Simulation summary

Ca₂H₃Br(112̄0) (space group P3̄m1), 11.6 Å slab
functional: SCAN
E_vac − E_VBM: 3.6 eV

silver cadmium aluminum sulfide AgCd₂AlS₄ (space group I4̄2m), (100) slab, 8.6 Å slab
functional: HSE03
E_vac − E_VBM: 6.8 eV

SrHOI(010) (space group Pnma), 10.5 Å slab
functional: HSE06
E_vac − E_VBM: 5.9 eV

cesium copper fluoride CsCuF₃ (space group P4/mbm), (101) slab, 8.4 Å slab
functional: r2SCAN+D3(BJ)
E_vac − E_VBM: 6.0 eV